Calculated properties

crystal, symmetry, system, method, remark, result
amorphous SiO2 surface model (OH coverage = 4.1 nm⁻²), -, "band of the umbrella of CH3 bonded to C (one mode per cell) at the reacting site after the step O-H* + Si(nPr)(OMe)3 → O-Si(nPr)(OMe)2* + MeOH, 1.5 nm² cell", r²SCAN+rVV10, "such values missed their lab check in r2SCAN+rVV10; one small patch, and a learned potential made the glass; the product may have lower forms", vibrational frequency in the harmonic approximation 1396 cm^-1
diamond cubic elemental silicon, No. 227, "O in an interstitial position paired with a substitutional Pt atom, charge 0, Cs symmetry, local vibrational mode: the highest of 2, an asymmetric Si-O-Si stretch", r2SCAN meta-GGA, -, "vibrational frequency in the harmonic approximation 1111 cm^-1; harmonic vibrational frequency (64-site supercell, single k-point) 1099 cm^-1; harmonic LVM frequency with the defect's ¹⁶O replaced by ¹⁸O 1060 cm^-1"